- monoclinic Y4N2STe2 (space group C2/m), -1.6% uniaxial strain along [001]: HSE06 maximum first-shell Y–neighbour separation r_max 2.328 Å, average lateral strain 0.454 %
- monoclinic Y5Rh2O12 (space group C2/m), at 8 GPa: r2SCAN maximum first-shell Y–neighbour separation r_max 2.359 Å, change in cell volume -4.357 %
- Y3GaO6 (space group Cmc21), at 5 GPa: r2SCAN maximum first-shell Y–neighbour separation r_max 2.533 Å, change in cell volume -3.076 %
- alpha-yttrium pyrosilicate, +0.5% uniaxial strain along [001]: r2SCAN maximum first-shell Y–neighbour separation r_max 2.793 Å, average lateral strain -0.136 %
- orthorhombic Mg3Y2CuAu (space group Amm2): r2SCAN maximum first-shell Y–neighbour separation r_max 2.995 Å
- monoclinic YScTaNbO8 (space group P2), +3% uniaxial strain along [100]: r2SCAN maximum first-shell Y–neighbour separation r_max 2.389 Å, average lateral strain -1.449 %
- YHfFe2CGe2 (space group Cm), at 5 GPa: r2SCAN maximum first-shell Y–neighbour separation r_max 2.551 Å, change in cell volume -2.994 %
- monoclinic La3YSc2O6 (space group C2/m), -1% uniaxial strain along [001]: r2SCAN maximum first-shell Y–neighbour separation r_max 2.134 Å, average lateral strain 0.367 %
- Y2SnTe4 (space group Cm), at 2 GPa: HSE06 maximum first-shell Y–neighbour separation r_max 3.127 Å, change in cell volume -5.504 %
- orthorhombic Y3SiN (space group Cmcm), -0.5% biaxial strain in the (001) plane: r2SCAN maximum first-shell Y–neighbour separation r_max 2.456 Å, (001) out-of-plane strain 0.306 %